DFT results

Crystal, Space group, Case, Theory, Remark, Result, experiment
chalcopyrite As2CdGe, -, "neutral vacancy on the Cd sublattice (V_{Cd}), 32-atom supercell", DFT (r2SCAN), -, average outward displacement of the defect's nearest neighbors -0.283 angstrom; maximum change in position of a host atom 0.307 angstrom, -
AlCu2IrSc4, R-3m, -, DFT (PBEsol), -, E_f -0.54 eV/atom, -
fergusonite LaNbO4, C2/c, "Ir-for-Nb substitution (Ir_{Nb}), 1-in-4 replacement", hybrid DFT (HSE06), doubtful: the result may have an error that comes from the set-up or the analysis, maximum local spin moment 0.973 Bohr magnetons, -
K3NaSn2Zn2, Pm, -, hybrid DFT (HSE06), -, theoretical maximum gap around the Fermi energy 0.450 eV; theoretical HOMO-LUMO energy gap ΔEHL 0.450 eV, -
BaNi3(11-20) surface, R-3m, 10.2 Å slab, v2-sregTM, -, theoretical Eg 0.00 eV, -
Cu2Ni3PdSn2, Pn-3m, -, DFT (PBEsol), -, E_f -0.21 eV/atom, -
AtBaH(100) surface, P4/nmm, 9.4 Å slab, hybrid DFT (HSE06), -, specific surface energy 0.33 J/m2, -
BaO9Pb2Zr3, C2, -, SevenNet-l3i5 (machine-learned potential), -, maximum zone-centre vibrational frequency of the computational cell 747.2 cm⁻¹; enthalpy of mixing ΔH_mix from the Amm2 end members PbZrO3 and BaZrO3 3.422 meV per atom, -
Ga3In4Sr, P4/mmm, "Tl-for-Ga substitution (Tl_{Ga}) (5-fold site), 1-in-12 replacement", MS0, -, "near-Fermi-level density of states (DOS, window half-width ≈ 0.4 eV) 0.334 states/eV per atom", -
ordered CuI0.5Cl0.5, P-4m2, -, DFT (r2SCAN), -, average volume per atom 23.1 A^3/atom, -
HfMgSc(100) surface, P4/nmm, 11.1 Å slab, r2SCAN+SOC, -, workfunction 3.24 eV, -
PtRhScZn(110) surface, F-43m, 6.6 Å slab, DFT (PBEsol), -, specific surface energy 1.67 J/m2, -
S4Se6Sn3Ti2, Cm, "sheet, 1L nanosheet", PET-OMat-S+D3(BJ) (machine-learned potential), -, energy of cleavage 0.38 J/m2, -
In3Se4, R-3m, "sheet, 1 layer", rVV10, -, theoretical Eg 0.00 eV, "In3Se4 (phase not stated): optical gap 0.55 eV (approximate, self-doped n-type)"
La4SbTe7, P-4m2, "I-for-Te substitution (I_{Te}) (site 2 of 5), 1-in-14 replacement", r2SCAN+SOC, -, "near-Fermi-level density of states (DOS, window half-width ≈ 0.4 eV) 0.195 states/eV per atom", -
lithium azide (LiN3), -, "(010)-oriented surface, 11.5 Å slab", PBEsol+D3(BJ), -, ionization potential 5.77 eV, -
GeV5(100) surface, Cmmm, 4.1 Å slab, r2SCAN+D3(BJ)-ATM+SOC, -, "near-Fermi-level density of states (DOS, window half-width ≈ 0.2 eV) 1.124 states/eV per atom", -
IrScYZn, -, "(110) film, ca. 10 Å thick, outermost scandium exchanged for zirconium", optB88-vdW, -, "near-Fermi-level density of states (DOS, window half-width ≈ 0.2 eV) 0.713 states/eV per atom", -
Ba2Se3(010) surface, P-1, 4.9 Å slab, HISS, -, EA 1.81 eV, -
NbTi9Zn2, P4/mmm, "Hf-for-Ti substitution (Hf_{Ti}) (site 2 of 4), 1-in-18 replacement", SG4, -, "near-Fermi-level density of states (DOS, window half-width ≈ 0.4 eV) 1.330 states/eV per atom", -
BCsH4(001) surface, F-43m, 3.6 Å slab, HSE06+BSE, -, lowest direct exciton binding energy 2.490 eV; E_opt (first bright exciton) 3.779 eV, -
Ba6InMg2(100) surface, Fmmm, 12.1 Å slab, DFT (r2SCAN), -, theoretical Eg 0.00 eV, -
Al4As3GaP2, I-4m2, -, DFT (PBEsol), -, transverse elastic wave velocity in the polycrystal 3.482 km s⁻¹; elastic Debye temperature θD 412.8 K, -
AgCu5P, P4/mmm, "Te-for-P substitution (Te_{P}), 1-in-4 replacement", DFT (r2SCAN), -, substitutional energy 1.48 eV, -